Computed values

When interstitial O at the coincidence interface of Si-terminated CoSi2(111) with bcc Ta(110) (areal solute density 1/1.22 nm⁻², commensurate 5:8 surface cells, θ = 24.7°, ε(Ta) = 0.5%, -1.5%) is calculated with DFT-PBEsol (remark: not checked against measurements; an idealized interface, with no sites tried inside the Ta), the segregation energy for the energetically preferred site, interstitial solute in bulk CoSi<sub>2</sub> as reference (negative = stable segregation) is -2.86 eV.